Computed values

According to HSE06 on r2SCAN geometries, an O atom (bonded to 3 In and 1 Ga; 3.94 Å from the defect) at an O vacancy holding one H (charge -1; as H on metal; the missing O was bonded to 2 In and 1 Ga; nearest metals Ga at 1.6 Å, In at 1.9 Å, In at 2.4 Å, In at 3.1 Å and Ga at 3.1 Å) in amorphous In-Ga oxide (In:Ga = 2:1) (remark: such values missed their lab check; a learned potential made the glass; metals trap two of the electrons, and in HSE06 such forms are almost never as stable as charge +1; the sign means little, as η is near 1) has a C_Q (e²qQ/h) of ¹⁷O of -1.84 MHz.

At the LAK on r2SCAN geometries level, an O atom (bonded to 1 In and 2 Ga; 2.26 Å from the defect) at an O vacancy holding one H (charge +1; as H on metal; the missing O was bonded to 3 Ga; nearest metals Ga at 1.5 Å, Ga at 1.9 Å, Ga at 3.4 Å, Ga at 3.6 Å and Ga at 3.6 Å) in amorphous InGaO_x (In/Ga = 1/5) (remark: such values missed their lab check; a learned potential made the glass; includes a lasting rearrangement of the glass) shows a C_Q (e²qQ/h) of ¹⁷O of 5.61 MHz.

According to LAK on r2SCAN geometries, an O atom (bonded to 3 Ga; to 4 Ga without the defect; 3.41 Å from the defect) at interstitial H (charge -1; as a hydroxyl; nearest metals Ga at 2.5 Å, Ga at 2.5 Å, Ga at 2.7 Å, Ga at 2.9 Å and Ga at 3.1 Å) in amorphous Ga2O3 (remark: such values missed their lab check; a learned potential made the glass; metals trap two of the electrons) has a C_Q (e²qQ/h) of ¹⁷O of 5.34 MHz.

At the HSE06 on r2SCAN geometries level, an O atom (bonded to 3 Ga at 1.86 to 1.96 Å) (the 3rd highest in coupling of 3 such) in amorphous Ga-Zn oxide (Ga:Zn = 5:1) (defect-free, quenched sample 8) (remark: such values missed their lab check; a learned potential made the glass) shows a C_Q (e²qQ/h) of ¹⁷O of 3.68 MHz.

According to r²SCAN, an O atom (bonded to 3 Ga at 1.83 to 1.98 Å) in amorphous GaZnO_x (Ga/Zn = 2/1) (defect-free, melt-quenched sample 5) (remark: such values missed their lab check; a learned potential made the glass) has a C_Q (e²qQ/h) of ¹⁷O of 4.53 MHz and an electric-field-gradient (EFG) asymmetry η of 0.82.

According to LAK on r2SCAN geometries, an O atom (bonded to 3 In and 1 Zn; 2.79 Å from the defect) at an O vacancy holding one H (charge +1; as H on metal; the missing O was bonded to 2 In and 2 Zn; nearest metals Zn at 2.0 Å, In at 2.3 Å, In at 2.3 Å, Zn at 3.0 Å and Zn at 3.1 Å) in amorphous indium gallium zinc oxide with an atomic ratio of In:Ga:Zn = 2:1:3 (remark: such values missed their lab check; a learned potential made the glass) has a C_Q (e²qQ/h) of ¹⁷O of 1.90 MHz.

At the HSE06 on r2SCAN geometries level, an O atom (bonded to 3 In and 1 Ga at 1.87 to 2.32 Å) in amorphous In-Ga-Zn oxide (In:Ga:Zn = 3:2:1) (defect-free, quenched sample 7) (remark: such values missed their lab check; a learned potential made the glass) shows a C_Q (e²qQ/h) of ¹⁷O of 4.50 MHz.

According to r²SCAN, an O atom (bonded to 1 In and 3 Zn; 3.60 Å from the defect) at interstitial H (charge -1; as H on metal; nearest metals Zn at 1.7 Å, Zn at 1.7 Å, Zn at 2.6 Å, In at 2.6 Å and In at 3.3 Å) in amorphous In-Zn oxide (In:Zn = 1:5) (remark: such values missed their lab check; a learned potential made the glass; usually not the lowest form at this charge) has a C_Q (e²qQ/h) of ¹⁷O of 2.65 MHz and an electric-field-gradient (EFG) asymmetry η of 0.68.